Calculated properties

| compound | symmetry | system | functional | remark | result |
|---|---|---|---|---|---|
| zircon-type lutetium(III) phosphate | - | - | an estimate of Ce³⁺'s light (r2SCAN+U ΔSCF and a learned potential's force constants) | - | predicted Stokes shift ΔS of the Ce³⁺ activator 0.09 eV; est. emission FWHM per band (Ce³⁺ doublet, 300 K) 134 meV |
| HfGe | Pnma | (210) surface plane, slab: large | DFT-r2SCAN | - | adsorption energy of OH calculated with the r²SCAN functional -1.34 eV |
| Ca2Pt2Ag | Immm | - | DFT-r2SCAN | - | calculated band-gap energy 0.0 eV |
| VFeCo4Ga2 | P4/mmm | - | DFT-r2SCAN | - | mass per unit volume 8.56 g/cm3; ΔE vs. competing phases 5 meV/atom; cohesive energy (E_coh) 4.52 eV/atom; density of states at the Fermi level 0.38 per eV per atom |
| YGaS3 | Cmcm | (061) surface plane | r2SCAN+rVV10 | - | specific surface energy 0.6 J m⁻² |
| Gd(OH)S | P21/m | - | DFT-r2SCAN | - | calculated band-gap energy 3.0 eV |
| gamma′-Cu3Al | - | single sodium impurity atom | DFT-r2SCAN | - | solution energy of Na 1.52 eV; solution energy of Na at the solubility limit 1.52 eV; Na-induced volume change per dopant atom 5.3 Å^3; solute–vacancy binding energy of sodium 0.34 eV |
| ScW(PO4)3 | R-3 | - | DFT-r2SCAN | - | shear modulus 41 GPa; E-modulus 98 GPa |
| Mn3Co4Ge | R-3m | - | DFT-r2SCAN | - | average energy of a set of vacancies 1.41 eV |
| chalcopyrite ZnSiAs2 | I-42d | (102) surface | DFT-r2SCAN | on (102), nearest to As and Si | r2SCAN activation energy for H2 dissociation from the gas phase 0.273 eV; E_a(H2* dissociation, r2SCAN) 0.32 eV; TS energy for H2 bond scission calculated with the r2SCAN meta-GGA 0.27 eV |
| B2 ScIr | Pm-3m | (210) surface | DFT-r2SCAN | - | specific surface energy 2.4 J m⁻² |
| CuAu-type copper indium ditelluride | - | neutral copper-site vacancy (VCu) | r2SCAN+rVV10 | - | net magnetic moment of the vacancy supercell relative to the pristine supercell 0.00 Bohr magnetons |